When SiH3Cl adsorbed on Si-terminated tetragonal WSi2(112) precovered with 9.6 Si per nm² (1.24 nm² cell) is calculated with rev-vdW-DF2, the q_Bader(ads) is -0.04 e, the change in work function due to adsorption is -0.15 eV and the highest harmonic vibrational frequency of the adsorbate is 2197 1/cm.
When the reaction SiH4 → SiH3* + H* (dissociative adsorption) on bare α-Al2O3(0001) (1.37 nm² cell) is calculated with HSE06-D3(BJ)//r²SCAN+rVV10 (remark: not checked against measurements; other bonds change too), the E(product) − E(separated reactants) is -2.23 eV.